DFT results

| Formula | Case | Functional | Remark | Overall free-energy barrier ΔG‡ (25 °C, largest climb from the reactants or any earlier minimum) [kJ mol⁻¹] |
|---|---|---|---|---|
| Si–O bond rupture in the Si(NH2)2(OH)-OSiH3 cluster model of silicon oxynitride on reaction with H2O in aqueous medium | 3 further explicit waters, in pure water, a second alternative to the lowest path found, associative path | PBE0-D3(BJ)/SMD//B3LYP-D4 | this method missed its lab check | 69.8 |